Simulation summary

- Si(nPr)(OMe)3 adsorbed on hydroxylated monoclinic HfO2(-111), with 2.3 terminal OH and 2.3 bridging OH per nm², coverage 0.76 × 10¹⁴ cm⁻², molecular state: r2SCAN+rVV10 surface distortion energy 1.11 eV, adsorbate distortion energy 3.65 eV, interaction energy of the strained adsorbate and surface in the distortion/interaction analysis -7.07 eV, nonlocal dispersion contribution to the adsorption energy -0.84 eV
- atomic Cl adsorbed on Ge(100)-(2×1), with one OH and one H on each dimer, and every OH on the same side of the row, coverage 0.78 per nm²: r2SCAN+rVV10 (remark: a self-trapped state could be lower; the gap nearly closes, so it's sensitive to the cell and method) surface distortion energy 0.32 eV, interaction energy of the strained adsorbate and surface in the distortion/interaction analysis -2.39 eV, nonlocal dispersion contribution to the adsorption energy -0.16 eV, ΔZPE_ads 0.02 eV, harmonic wavenumber of the highest-frequency adsorbate mode 143 cm⁻¹